Task: estimate the r2SCAN result for delta-Sb2Te (-0.8% uniaxial strain along [1-100]).
Answer: calculated band gap 0.00 eV

Q: What does LDA give for Si1 Sn9 (space group R3m, no. 160) (+3% biaxial strain in the (0001) plane, other dimensions held)?
A: The calculated band gap is 0.00 eV.

Task: estimate the LDA result for Ga1 Pt2 Sb1 Zr2 (space group I-42d, no. 122) (+2.4% uniaxial strain along [110]).
Answer: calculated band gap 0.92 eV

Q: What does HSE06 give for Hf3 Pt1 S3 Se5 (space group P3m1, no. 156)?
A: The calculated band gap is 0.73 eV.

Task: estimate the LDA result for zinc aluminate spinel (space group Fd-3m, no. 227) (-2.25% uniaxial strain along [110]).
Answer: calculated band gap 4.19 eV

Q: What does HSE06 give for Hg1 S1 Sn1 (space group P2_1/m, no. 11)?
A: The calculated band gap is 0.00 eV.

Task: estimate the r2SCAN+D3(BJ) result for K1 Na2 O4 Sb1 (space group I-42m, no. 121) (on the lattice of RbNa2SbO4).
Answer: calculated band gap 3.31 eV

Q: What does r2SCAN+SOC give for Ag1 Al1 Hf1 Pd1 (space group F-43m, no. 216) (at 10 GPa)?
A: The calculated band gap is 0.00 eV.